Calculated properties

A (100) slab of tetragonal MnCo4Ni4 (I4/mmm, #139) (film 11.1 angstroms in thickness) was studied in PBEsol, where its density of states N(E) averaged over approximately EF ± 0.2 eV equals 1.282 states/eV per atom, its spin polarization near the Fermi level equals -50.14 % and its largest on-site spin moment equals 2.992 μ_B.
monoclinic FeNi4 (C2/m, #12) was studied in PBEsol, where its cell volume per atom equals 10.5 Å³/atom.
A free-standing 2D crystal of AsP5 was studied in r2SCAN (remark: doubtful), where its electron affinity (EA) equals 4.14 eV.
Within PBEsol, a (110) surface slab of TiNb (around 10 angstroms thick, outermost niobium swapped out for aluminum) is found to have an average nearest-neighbor distance of 2.719 angstrom, a thickness d from the bottommost to the topmost atom of 7.207 angstrom and a distance from a substituted site to the nearest host atom in the film of 2.790 angstrom.